{"compound": "VNi5", "space_group": "F-43m", "system": "on the lattice of ZrNi5", "method": "SevenNet-0 (machine-learned potential)", "remark": "without LO-TO splitting", "highest phonon wavenumber at q = 0 (without LO–TO splitting) [cm⁻¹]": 425}
{"compound": "BaAl2GaSi", "space_group": "I4mm", "method": "HSE06", "remark": "without LO-TO splitting", "highest phonon wavenumber at q = 0 (without LO–TO splitting) [cm⁻¹]": 318}
{"compound": "Ag5Al", "space_group": "P4/mmm", "method": "vdW-DF-C09", "remark": "without LO-TO splitting", "highest phonon wavenumber at q = 0 (without LO–TO splitting) [cm⁻¹]": 265}
{"compound": "AuCa2O2Br", "space_group": "R-3m, rhombohedral", "method": "PET-MAD-S 1.6 (machine-learned potential)", "remark": "without LO-TO splitting", "highest phonon wavenumber at q = 0 (without LO–TO splitting) [cm⁻¹]": 614}